Simulation summary

Calculations on the band of the Si-O stretch of OH bonded to Si (mixed with the motion of the slab's own bonds; 2 modes per cell) at the reacting site after the step O-H* + Si(nPr)(OMe)3 → O-Si(nPr)(OMe)2* + MeOH on amorphous SiO2 with 4.1 OH per nm² (1.5 nm² cell) with r²SCAN+rVV10 (remark: one small patch, and a learned potential made the glass; the product may have lower forms; less sure, as it couples to atoms that were held) yield a participation of the named motion in the band of 65 %.